Calculated properties

* alpha-Al2O3 (R-3c), Hf on Al's site next to interstitial O, charge 0, spin 1/2, about C1 symmetry: r²SCAN on HSE06 geometries (remark: this charge is never the stable one) total aluminum spin population -0.02 electrons, total hafnium spin population 0.02 electrons, total oxygen spin population 1.00 electrons
* aluminum nitride, Pd(Al) defect, charge -1, spin 1, about Cs symmetry: PBEsol on HSE06 geometries total aluminum spin population 0.11 electrons, total nitrogen spin population 0.89 electrons, total palladium spin population 1.00 electrons